DFT results

With r2SCAN, for the best-conducting or the mean polarisation, we obtain for Li2Ca5Sc4O10 in R-3m a lowest plasmon energy for the electric field along the most conductive direction or averaged over directions of 2.09 eV.
Calculations on ordered Ta0.5Nb0.5Co3 in Fm-3m with r2SCAN meta-GGA yield a net spin moment of 0.46 μB per atom.
Calculations on a (101)-oriented TaZrB4 surface in Immm with r2SCAN meta-GGA yield a surface energy per unit area of 2.72 J m-2.
With Boltzmann equation in r2SCAN, we obtain for MnGeO4 in P21/c (temperature: 300, grain: 20) an average frequency-normalised phonon linewidth at room temperature (Boltzmann transport, r2SCAN) of 0.84 % and a fractional contribution of intermode tunnelling to κph at room temperature from the phonon Boltzmann equation in r2SCAN of 1.09 %.